Simulation summary

According to DFT-r2SCAN, (N_O + F) near the a-SiO2/a-InGaZnO4 interface (model 2) (a-InGaZnO4 side of interface 1, d = 6.4 Å) (remark: one site in one model; a metastable level in HSE06; the glass itself may hold the carrier; includes a wider rearrangement of the stack; an unsure charge correction; the same calculation in HSE06 missed its lab check) has a (+3/+2) charge transition level above the a-InGaZnO4 VBM of 1.30 eV.